Crystal; Symmetry; Method; Remark; Result
Y2ScAlO6; P-6m2; PET-OMAD-S (machine-learned potential); -; cell volume per atom 12.5 A^3/atom
YScIn2N4; P-1; DFT-PBE; doubtful; hole effective mass m_h* harmonically averaged over directions 0.608 mₑ